First-principles data

## Au on Hf's site in amorphous Hf41Si11N48, mean over sites
PBEsol on r²SCAN geometries results
remark: not checked against measurements; a learned potential made the glass; some hops differ from the host atom's; sites were chosen for an easy hop of the host's atom
binding energy to a neighbouring Hf vacancy (positive if they attract): -0.39 eV

## Ir on Hf's site in amorphous Hf41Si11N48, mean over sites
PBEsol on r²SCAN geometries results
remark: not checked against measurements; a learned potential made the glass; some hops don't start from their lowest state; only 1 site gave a value; sites were chosen for an easy hop of the host's atom
binding energy to a neighbouring Hf vacancy (positive if they attract): -0.50 eV
activation energy of the vacancy hop relative to Hf's own (barrier difference less binding): -0.07 eV